First-principles data

cesium peroxide (CsO) (space group Cmce), ε_[010] = +1.5%, uniaxial by DFT (PBEsol) → lowest optical phonon at the zone centre (negative if imaginary) 35.08 cm⁻¹, mean electronic relative permittivity 3.377, long-wavelength refractive index (mean over directions) 1.838